Formula & Method & Remark & Result \\
\hline
P42/mnm GeO2(101) on I-42d AgGaS2(101) & r2SCAN+rVV10 & - & ideal work of separation (W_sep) 0.59 J/m2; d_min (film–substrate) 1.94 Å; interface dipole -0.50 eV \\
SrO(001)/Cu3Au(111) interface & r2SCAN+rVV10 & this method failed a lab check: a work of adhesion's change between two substrates & separation work 0.94 J/m2; W_ad (capped at 2γ_metal) 0.94 J/m2; θ_c 115 ° \\
VRh3 on AlGaAs2(110) & r²SCAN & - & interfacial energy σ 0.31 J/m2 \\
crystalline MoZrN2 on amorphous Al2O3 with 2 O/nm² between them & r2SCAN with HSE06 band edges & a learned potential made the glass; doubtful & p-type barrier height 4.052 eV \\